With r2SCAN, we obtain for Zr4Zn (I4/m) a mean Zr Bader volume of 20.9 Å3 and a mean Zn Bader volume of 22.8 Å3.